Relaxed structures from a DFT study of an ordered monolayer of the carboxylic acid C13H10O2 (R-COOH → RCOO* + ½ H2, R = biphenyl-4-yl) on bare Pt(111)

They can include metastable forms, forms that only their symmetry keeps from distorting, and reference structures, such as a clean host or a free molecule. Many lattices were held, and may come from another functional. Learned potentials proposed many of the starting structures, and made any amorphous part.

A slab (26 C, 18 H, 4 O and 24 Pt atoms), relaxed in rev-vdW-DF2 with the first 12 atoms held:
72
Lattice="-1.3878 7.2112 0 -5.5512 0 0 0 0 36" pbc="T T F"
Pt -5.551 1.603 1
Pt -2.776 1.603 1
Pt -4.163 4.006 1
Pt -1.388 4.006 1
Pt -5.551 6.41 1
Pt -2.776 6.41 1
Pt -4.163 0.801 3.266
Pt -1.388 0.801 3.266
Pt -5.551 3.205 3.266
Pt -2.776 3.205 3.266
Pt -4.163 5.609 3.266
Pt -1.388 5.609 3.266
Pt -4.142 2.35 5.525
Pt -5.539 4.771 5.519
Pt -2.744 4.763 5.509
Pt -1.365 2.366 5.628
Pt -6.917 7.192 5.581
Pt -4.157 7.168 5.568
Pt -4.1 3.895 7.761
Pt -2.723 6.273 7.805
Pt -5.455 1.46 7.926
Pt -2.699 1.465 7.887
Pt -1.341 3.872 7.897
Pt -5.483 6.244 7.886
O -2.878 1.503 9.955
O -5.171 1.657 10.022
O -1.453 4.193 9.985
O -5.619 6.02 10.017
C -4.005 1.629 10.551
C -6.392 5.157 10.561
C -3.923 1.77 12.027
H -3.038 4.447 12.009
C -1.049 5.285 12.029
H -1.909 1.009 12.128
H -5.906 2.587 12.212
H -4.65 6.133 12.351
C -2.248 4.877 12.629
C -2.749 1.406 12.703
C -5.012 2.271 12.749
C -5.578 5.813 12.823
C -2.421 5.016 14.005
C -2.685 1.508 14.086
C -4.934 2.382 14.135
C -5.745 5.914 14.197
H -3.355 4.685 14.463
H -1.783 1.171 14.606
H -5.771 2.818 14.684
C -3.779 1.986 14.83
C -1.391 5.524 14.816
H -4.946 6.337 14.805
H -3.511 6.514 16.224
C -3.721 2.071 16.304
C -1.532 5.642 16.284
H -1.72 2.883 16.364
H -5.706 1.275 16.609
H -5.13 4.804 16.71
C -2.699 6.163 16.865
C -2.571 2.543 16.955
C -4.816 1.681 17.09
C -6.036 5.246 17.134
C -2.817 6.294 18.248
C -2.521 2.63 18.345
C -4.762 1.757 18.481
C -6.159 5.363 18.518
H -3.722 6.738 18.668
H -1.627 3.025 18.824
H -5.616 1.423 19.07
C -3.615 2.237 19.115
C -1.773 5.888 19.08
H -5.341 5.021 19.158
H -3.574 2.303 20.206
H -1.865 5.984 20.165

A slab (26 C, 18 H, 4 O and 24 Pt atoms), relaxed in rev-vdW-DF2 with the first 12 atoms held:
72
Lattice="-8.3268 0 0 0 -4.8075 0 0 0 36" pbc="T T F"
Pt -5.551 -3.205 1
Pt -2.776 -3.205 1
Pt 0 -3.205 1
Pt -6.939 -0.801 1
Pt -4.163 -0.801 1
Pt -1.388 -0.801 1
Pt -6.939 -4.006 3.266
Pt -4.163 -4.006 3.266
Pt -1.388 -4.006 3.266
Pt -5.551 -1.603 3.266
Pt -2.776 -1.603 3.266
Pt 0 -1.603 3.266
Pt -4.147 -2.423 5.499
Pt -5.57 -0.018 5.501
Pt -6.955 -2.402 5.564
Pt -1.366 -2.435 5.592
Pt -2.76 0 5.562
Pt -0.022 -0.03 5.593
Pt -5.523 -3.243 7.772
Pt -4.191 -0.839 7.769
Pt -8.302 -3.277 7.907
Pt -2.804 -3.262 7.874
Pt -6.909 -0.859 7.878
Pt -1.41 -0.873 7.905
O -8.023 -3.446 9.997
O -2.911 -2.986 9.962
O -1.687 -1.044 9.996
O -6.807 -0.585 9.967
C -7.328 -4.375 10.542
C -2.389 -1.969 10.538
C -7.116 -4.274 12.013
C -2.607 -1.867 12.009
H -3.928 -3.574 12.112
H -5.798 -1.176 12.123
H -0.026 -2.522 12.206
H -1.371 -0.114 12.207
C -7.766 -3.269 12.74
C -3.405 -2.802 12.682
C -1.961 -0.861 12.738
C -6.322 -0.403 12.69
C -7.679 -3.24 14.128
C -3.495 -2.766 14.072
C -2.054 -0.832 14.125
C -6.24 -0.367 14.081
H -4.102 -3.515 14.588
H -5.637 -1.117 14.599
H -8.212 -2.463 14.681
H -1.523 -0.056 14.681
C -6.937 -4.207 14.822
C -2.8 -1.799 14.816
C -6.925 -4.211 16.311
C -2.82 -1.803 16.305
H -1.494 -3.507 16.484
H -5.61 -2.501 16.497
H -8.253 -1.105 16.485
H -4.131 -0.091 16.486
C -6.195 -3.254 17.03
C -2.077 -2.754 17.02
C -3.551 -0.845 17.022
C -7.672 -0.353 17.023
C -6.203 -3.254 18.426
C -2.063 -2.746 18.416
C -3.55 -0.846 18.417
C -7.692 -0.344 18.419
H -1.472 -3.494 18.947
H -8.286 -1.091 18.948
H -5.622 -2.5 18.961
H -4.131 -0.091 18.951
C -6.954 -4.2 19.124
C -2.803 -1.793 19.119
H -6.965 -4.195 20.218
H -2.797 -1.789 20.212

A slab (26 C, 18 H, 4 O and 24 Pt atoms), relaxed in rev-vdW-DF2 with the first 12 atoms held:
72
Lattice="-8.3268 0 0 0 -4.8075 0 0 0 36" pbc="T T F"
Pt -5.551 -3.205 1
Pt -2.776 -3.205 1
Pt 0 -3.205 1
Pt -6.939 -0.801 1
Pt -4.163 -0.801 1
Pt -1.388 -0.801 1
Pt -6.939 -4.006 3.266
Pt -4.163 -4.006 3.266
Pt -1.388 -4.006 3.266
Pt -5.551 -1.603 3.266
Pt -2.776 -1.603 3.266
Pt 0 -1.603 3.266
Pt -1.278 -2.472 5.515
Pt -2.69 -0.086 5.521
Pt -4.074 -2.468 5.608
Pt -6.814 -2.424 5.582
Pt -8.247 -0.086 5.553
Pt -5.451 -0.042 5.56
Pt -8.03 -3.385 7.789
Pt -2.435 -3.417 7.796
Pt -5.209 -3.387 7.901
Pt -6.617 -0.989 7.913
Pt -3.784 -1.011 7.904
Pt -1.045 -0.993 7.892
O -5.49 -3.463 9.967
O -1.296 -1.272 10.014
O -3.577 -0.995 10.015
O -6.685 -0.612 9.987
C -6.202 -4.368 10.53
C -2.442 -1.206 10.572
C -6.471 -4.176 11.98
H -1.101 -3.041 12.138
H -5.221 -2.422 12.144
C -2.48 -1.37 12.053
H -7.813 -1.047 12.094
H -3.856 -4.539 12.271
C -5.846 -3.137 12.685
C -1.734 -2.356 12.711
C -7.308 -0.262 12.659
C -3.287 -0.5 12.791
C -7.456 -0.161 14.04
C -5.998 -3.045 14.066
C -1.816 -2.47 14.101
C -3.327 -0.591 14.177
H -1.251 -3.257 14.606
H -5.484 -2.25 14.611
H -8.092 -0.878 14.564
H -3.938 -4.69 14.742
C -6.779 -3.978 14.767
C -2.596 -1.578 14.854
C -6.854 -3.955 16.255
C -2.65 -1.621 16.343
H -8.169 -2.242 16.373
H -3.991 -3.317 16.46
H -5.55 -0.861 16.495
H -1.338 -4.723 16.583
C -7.618 -2.999 16.936
C -3.435 -2.563 17.021
C -6.153 -0.104 17.004
C -1.952 -0.662 17.092
C -7.692 -3.006 18.329
C -3.527 -2.542 18.414
C -6.211 -0.101 18.398
C -2.037 -0.646 18.485
H -8.303 -2.255 18.834
H -4.152 -3.281 18.918
H -1.488 -4.693 19.044
H -5.652 -0.853 18.958
C -6.986 -3.958 19.065
C -2.829 -1.583 19.15
H -7.039 -3.959 20.157
H -2.906 -1.563 20.241

A slab (26 C, 18 H, 4 O and 28 Pt atoms), relaxed in rev-vdW-DF2 with the first 14 atoms held:
76
Lattice="-5.5512 -4.8075 0 1.3878 -7.2112 0 0 0 36" pbc="T T F"
Pt -4.163 -10.416 1
Pt -2.776 -8.012 1
Pt 0 -8.012 1
Pt -4.163 -5.609 1
Pt -1.388 -5.609 1
Pt -2.776 -3.205 1
Pt 0 -3.205 1
Pt -4.163 -8.814 3.266
Pt -1.388 -8.814 3.266
Pt -2.776 -6.41 3.266
Pt 0 -6.41 3.266
Pt -4.163 -4.006 3.266
Pt -1.388 -4.006 3.266
Pt 0 -1.603 3.266
Pt -2.792 -9.608 5.518
Pt -1.369 -7.224 5.539
Pt -2.77 -4.822 5.506
Pt -1.373 -2.407 5.516
Pt -4.177 -7.175 5.598
Pt 1.376 -7.195 5.579
Pt 0.031 -4.783 5.627
Pt -2.785 -3.2 7.734
Pt -2.78 -8.013 7.824
Pt -1.419 -5.626 7.827
Pt -4.175 -10.396 7.934
Pt -0.036 -8.016 7.869
Pt -4.149 -5.614 7.869
Pt -0.04 -3.228 7.941
O -4.035 -5.306 9.945
O -3.762 -10.512 10.017
O -0.07 -8.258 9.963
O -0.285 -3.02 10.034
C -4.464 -4.25 10.534
C -0.901 -2.031 10.567
C -4.131 -4.15 11.98
H -0.408 -7.209 12.101
H -3.29 -6.137 12.06
C -0.944 -1.981 12.053
H -3.466 -9.341 12.176
H -0.115 -3.954 12.302
C -3.53 -5.238 12.634
C -3.045 -10.2 12.703
C -0.022 -8.037 12.702
C -0.442 -3.046 12.813
C -3.287 -5.18 13.999
C -2.795 -10.149 14.07
C 0.061 -7.935 14.085
C -0.359 -2.933 14.197
H -2.861 -6.051 14.507
H -3.006 -9.229 14.622
H -0.25 -7.007 14.574
C -3.624 -4.037 14.749
H 0.029 -3.772 14.781
C -0.779 -1.763 14.858
H -1.532 -5.085 16.144
C -3.399 -3.991 16.207
C -0.63 -1.624 16.321
H -4.276 -7.459 16.396
H -3.836 -10.115 16.629
H -1.107 -7.771 16.605
C -2.268 -4.592 16.787
C -5.057 -6.962 16.98
C -2.927 -10.553 17.054
C -0.208 -8.164 17.09
C -2.049 -4.528 18.162
C -2.715 -10.5 18.43
C -4.905 -6.828 18.358
C -0.06 -8.037 18.47
H -1.146 -4.975 18.585
H -4.011 -7.227 18.844
C -2.965 -3.875 18.988
H -3.45 -10.006 19.071
H -0.836 -7.532 19.052
C -0.326 -1.356 19.109
H -2.79 -3.82 20.066
H -0.206 -1.249 20.19

A slab (26 C, 18 H, 4 O and 28 Pt atoms), relaxed in rev-vdW-DF2 with the first 14 atoms held:
76
Lattice="-9.7146 -2.4037 0 0 -4.8075 0 0 0 36" pbc="T T F"
Pt -6.939 -5.609 1
Pt -4.163 -5.609 1
Pt -8.327 -3.205 1
Pt -5.551 -3.205 1
Pt -2.776 -3.205 1
Pt 0 -3.205 1
Pt -1.388 -0.801 1
Pt -8.327 -6.41 3.266
Pt -6.939 -4.006 3.266
Pt -4.163 -4.006 3.266
Pt -1.388 -4.006 3.266
Pt -5.551 -1.603 3.266
Pt -2.776 -1.603 3.266
Pt 0 -1.603 3.266
Pt -5.558 -4.83 5.523
Pt -6.937 -2.416 5.526
Pt -1.392 -2.423 5.517
Pt -0.009 -0.012 5.524
Pt -8.326 -4.849 5.568
Pt -2.812 -4.799 5.59
Pt -4.14 -2.401 5.592
Pt -8.338 -3.254 7.8
Pt -5.581 -3.253 7.783
Pt -1.39 -0.842 7.775
Pt -6.96 -5.664 7.884
Pt -4.191 -5.642 7.909
Pt -0.017 -3.262 7.85
Pt -2.781 -3.237 7.935
O -0.16 -3.185 9.924
O -6.76 -5.687 10.004
O -4.464 -5.524 9.999
O -2.442 -2.996 10.047
C -1.255 -2.86 10.513
C -5.618 -5.518 10.555
H -8.647 -4.834 11.767
H -4.099 -3.724 11.792
C -1.076 -2.227 11.846
C -5.619 -5.235 12.014
H -3.165 -1.777 12.136
C -9.49 -4.463 12.352
C -4.766 -4.233 12.494
H -7.136 -1.877 12.531
C -2.162 -1.702 12.558
C -6.461 -5.91 12.905
C -9.288 -3.803 13.557
C -4.773 -3.903 13.844
C -1.95 -1.052 13.77
H -8.268 -3.666 13.926
H -4.11 -3.102 14.173
C -6.428 -5.603 14.263
H -2.808 -5.472 14.325
C -0.655 -0.889 14.294
C -5.586 -4.588 14.77
H -7.088 -6.162 14.93
H -2.044 -3.593 15.318
C -0.445 -0.213 15.591
C -1.277 -3.965 16.002
H -4.184 -2.566 16.029
C -5.538 -4.261 16.219
H -8.505 -3.882 16.182
C -9.143 -3.042 16.464
C -4.746 -3.204 16.713
H -6.9 -5.84 16.839
C -6.272 -5.009 17.16
C -1.107 -3.363 17.247
H -1.749 -2.529 17.539
C -8.981 -2.449 17.715
C -0.107 -3.81 18.114
C -4.67 -2.931 18.077
H -8.197 -2.816 18.383
H -4.051 -2.1 18.423
C -6.207 -4.726 18.522
C -5.396 -3.691 18.994
H -9.692 -5.741 19.09
H -6.787 -5.334 19.221
H -5.337 -3.475 20.063

A slab (26 C, 18 H, 4 O and 28 Pt atoms), relaxed in rev-vdW-DF2 with the first 14 atoms held:
76
Lattice="-5.5512 -4.8075 0 1.3878 -7.2112 0 0 0 36" pbc="T T F"
Pt -4.163 -10.416 1
Pt -2.776 -8.012 1
Pt 0 -8.012 1
Pt -4.163 -5.609 1
Pt -1.388 -5.609 1
Pt -2.776 -3.205 1
Pt 0 -3.205 1
Pt -4.163 -8.814 3.266
Pt -1.388 -8.814 3.266
Pt -2.776 -6.41 3.266
Pt 0 -6.41 3.266
Pt -4.163 -4.006 3.266
Pt -1.388 -4.006 3.266
Pt 0 -1.603 3.266
Pt -4.163 -7.181 5.548
Pt -1.378 -7.216 5.525
Pt 0.016 -4.812 5.52
Pt -1.413 -2.422 5.537
Pt -2.775 -9.635 5.561
Pt -5.53 -4.805 5.574
Pt -2.744 -4.827 5.591
Pt 0.006 -8.059 7.81
Pt -2.772 -8.03 7.809
Pt 0.004 -3.2 7.796
Pt -4.183 -10.406 7.869
Pt -1.37 -5.661 7.86
Pt -4.162 -5.639 7.914
Pt -2.766 -3.212 7.894
O -4.422 -10.224 9.978
O -1.127 -5.812 9.967
O -4.056 -5.392 10.005
O -2.873 -3.419 9.976
C -0.005 -5.591 10.54
C -3.476 -4.391 10.555
C -0.034 -5.521 12.023
C -3.511 -4.331 12.04
H -4.102 -8.762 12.119
H -2.166 -2.648 12.143
H -1.529 -7.067 12.21
H -4.868 -5.997 12.234
C -0.889 -6.363 12.749
C 0.773 -4.593 12.695
C -2.782 -3.344 12.718
C -4.29 -5.24 12.771
C -0.919 -6.286 14.137
C 0.697 -4.489 14.08
C -2.838 -3.265 14.104
C -4.342 -5.153 14.158
H -4.227 -8.568 14.601
H -2.246 -2.505 14.624
H -1.597 -6.935 14.699
H -4.986 -5.84 14.716
C -0.142 -5.337 14.825
C -3.623 -4.162 14.851
H -2.35 -9.103 16.336
C -0.218 -5.225 16.296
C -3.7 -4.056 16.322
H -0.234 -3.062 16.3
H -0.219 -7.362 16.643
H -3.676 -6.194 16.665
C -2.352 -10.01 16.949
C -0.246 -3.966 16.918
C -0.272 -6.372 17.107
C -3.74 -5.205 17.13
C -2.437 -9.903 18.335
C -0.335 -3.854 18.304
C -0.347 -6.261 18.494
C -3.813 -5.099 18.517
H -2.494 -8.915 18.799
H -0.384 -2.864 18.765
H -0.365 -7.165 19.108
H -3.82 -6.005 19.129
C -0.384 -5.002 19.097
C -3.861 -3.843 19.125
H -0.454 -4.916 20.184
H -3.928 -3.761 20.213

A slab (13 C, 9 H, 2 O and 16 Pt atoms), relaxed in rev-vdW-DF2 with the first 8 atoms held:
40
Lattice="-5.5512 0 0 0 -4.8075 0 0 0 36" pbc="T T F"
Pt -2.776 -3.205 1
Pt 0 -3.205 1
Pt -4.163 -0.801 1
Pt -1.388 -0.801 1
Pt -4.163 -4.006 3.266
Pt -1.388 -4.006 3.266
Pt -2.776 -1.603 3.266
Pt 0 -1.603 3.266
Pt -0.06 -0.053 5.522
Pt -4.2 -2.482 5.559
Pt -1.455 -2.417 5.586
Pt -2.826 -0.045 5.554
Pt -0.159 -3.338 7.815
Pt -4.351 -0.937 7.822
Pt -2.981 -3.355 7.914
Pt -1.555 -0.959 7.911
O -2.734 -3.501 10.009
O -1.483 -0.619 9.996
C -1.942 -4.359 10.539
H -5.407 -0.684 11.824
C -1.461 -4.052 11.91
H -2.937 -2.52 12.268
C -0.324 -4.699 12.414
C -2.059 -3.034 12.666
C -5.333 -4.312 13.635
C -1.517 -2.661 13.889
H -4.439 -0.023 13.984
C -0.352 -3.273 14.401
H -2 -1.851 14.437
H -3.595 -4.187 15.597
C -5.286 -2.822 15.675
H -1.239 -1.316 16.129
C -4.09 -3.392 16.156
C -0.316 -1.798 16.453
C -3.508 -2.967 17.349
C -5.287 -1.372 17.646
H -2.578 -3.431 17.688
C -4.103 -1.954 18.104
H -0.207 -0.567 18.216
H -3.644 -1.615 19.036

A slab (13 C, 9 H, 2 O and 16 Pt atoms), relaxed in rev-vdW-DF2 with the first 8 atoms held:
40
Lattice="2.7756 4.8075 0 -2.7756 4.8075 0 0 0 36" pbc="T T F"
Pt 0 1.603 1
Pt -1.388 4.006 1
Pt 1.388 4.006 1
Pt 0 6.41 1
Pt 0 3.205 3.266
Pt -1.388 5.609 3.266
Pt 1.388 5.609 3.266
Pt 0 8.012 3.266
Pt -0.005 0.064 5.531
Pt -1.39 2.462 5.543
Pt 0.001 4.872 5.532
Pt 1.388 2.44 5.608
Pt -1.394 4.201 7.814
Pt 1.382 4.199 7.812
Pt 0.002 1.81 7.909
Pt -0.016 6.619 7.923
O -0.235 1.587 9.994
O 0.246 6.36 10.025
C 1.403 6.114 10.517
H -2.125 4.61 11.396
C 1.443 5.358 11.795
C 2.576 4.582 12.082
H -0.544 5.918 12.42
C 0.329 5.303 12.644
C -0.198 8.549 13.19
H 0.668 7.911 13.376
C 0.345 4.469 13.756
C 1.456 3.649 14.028
H -0.512 4.46 14.435
H -0.552 1.946 14.633
C 1.413 2.69 15.153
C 0.272 1.895 15.35
H 0.61 7.962 15.91
C -0.287 7.354 16.044
C 0.197 1.008 16.422
H 2.082 5.198 16.546
C -0.368 6.477 17.126
C -1.515 5.704 17.321
H 0.469 6.403 17.824
H -1.578 5.012 18.164

A slab (13 C, 9 H, 2 O and 16 Pt atoms), relaxed in rev-vdW-DF2 with the first 8 atoms held:
40
Lattice="2.7756 4.8075 0 -2.7756 4.8075 0 0 0 36" pbc="T T F"
Pt 0 1.603 1
Pt -1.388 4.006 1
Pt 1.388 4.006 1
Pt 0 6.41 1
Pt 0 3.205 3.266
Pt -1.388 5.609 3.266
Pt 1.388 5.609 3.266
Pt 0 8.012 3.266
Pt 1.363 2.47 5.517
Pt -0.041 0.074 5.572
Pt -1.387 2.475 5.561
Pt -0.01 4.875 5.552
Pt -1.464 4.208 7.837
Pt -0.067 6.599 7.794
Pt -0.086 1.824 7.918
Pt 1.308 4.204 7.905
O 0.272 1.879 10.022
O 1.357 3.905 9.997
C 1.049 2.773 10.516
H 0.585 8.593 11.388
C -1.049 7.246 11.795
C 0.187 7.846 12.078
H 0.252 0.997 12.431
C -1.556 6.259 12.652
C 0.916 7.439 13.19
H -0.877 3.068 13.374
C -0.825 5.867 13.768
C 0.438 6.426 14.037
H -1.243 5.123 14.452
H 0.916 3.843 14.652
C 1.249 5.919 15.164
C 1.372 4.534 15.365
H -0.945 3.056 15.912
C -0.863 1.976 16.05
C 2.11 4.031 16.435
H -0.573 7.759 16.562
C -0.137 1.473 17.129
C -0.036 0.094 17.327
H 0.347 2.164 17.823
H -2.237 4.505 18.168
